the aqueous cleavage of the Si-Si bond of SiH3-SiH3 (a cluster model of silicon) by water (helped by NH3), 3 further explicit waters, etchant at 1 mol/L, associative path | ωB97M-V/SMD//B3LYP-D4 (remark: this method missed its lab check) | largest free energy barrier at 25 °C measured from the reactants or any preceding minimum: 80.1 kJ mol⁻¹ | lg(k/s⁻¹) per bond from Eyring theory at 25 °C and c(etchant) = 1 mol/L: -1.2 | log10 of the dilute-limit bimolecular TST rate constant per bond in M⁻¹ s⁻¹ at 25 °C: -1.2
gaseous SOCl2, name: thionyl chloride | ωB97M-V//ωB97X-D3(BJ) | E(cation//cation) − E(cation//neutral): -0.38 eV | negative-ion energy change on relaxing from the neutral's geometry: -1.93 eV
rutile TiO2 supercell (12 formula units) with 2 Zn and 4 Ta substituting for Ti atoms, lowest arrangement found, stress-free, space group Cmm2, the ideal rutile cell's axes a ≤ b, single domain at 0 K and fixed strain | r²SCAN+rVV10 with PBEsol's Born charges and ε∞ (remark: this method missed its lab check; undoped rutile TiO2 comes out much too soft) | minimum principal static relative permittivity: 51.4 | intermediate principal value of the static permittivity tensor: 53.0 | static dielectric constant εs (largest principal component): 106
a free-standing (101) film of 8 cation layers cut from polar orthorhombic (Pca21) HfO2, polar axis c, with 1 × (O added as a peroxide) on each face per 36 Å² cell | r²SCAN+rVV10 (remark: not checked against measurements; it may have no barrier to the lower form; only metastable) | polar displacement in the middle of the film as a fraction of the bulk value, along the bulk displacement direction: 46 % | modulus of the in-plane polar displacement uIP (cations relative to anions, slab centre): 0.148 Å | cation off-centring towards the positive face, measured relative to the anions at the film centre: 0.054 Å